First-principles data

YTl2BiSeS3 (Pm) / r²SCAN / average distance from S to its 6 nearest neighbors: 3.030 Å / average distance from Se to its 6 nearest neighbors: 3.078 Å
orthorhombic Li3TaSe2Te2 (Cmm2, No. 35), uniaxial [010] strain of +1.5% / HSE / calculated smallest direct gap: 3.104 eV
triclinic SrBO3 (P1, No. 1), at the lattice parameters of BaBO3 / GGA-PBEsol / calculated smallest direct gap: 4.014 eV
Sc3Ga2N5 (R-3m) / PET-OMAD-S (machine-learned potential) / formation energy: -1.31 eV atom⁻¹
monoclinic ordered Mg0.2Zn0.8Se0.6Te0.4 (Cm, No. 8) / SCAN+rVV10 (remark: doubtful: it includes the strain energy of another functional's geometry) / formation energy: -0.74 eV atom⁻¹
tetragonal Cs2TlVSe4 (I-42m, No. 121) / DD-r2SCANH / calculated VBM–CBM gap: 3.05 eV
triclinic Sc3CuO6 (P-1, No. 2), (010) in-plane biaxial strain of -1.5% / r²SCAN (remark: without LO-TO splitting) / highest phonon wavenumber at q = 0 (without LO–TO splitting): 692 cm-1
tetragonal AuReO4 (I-4, No. 82) / mBEEF / electron effective mass: 1.06 m_e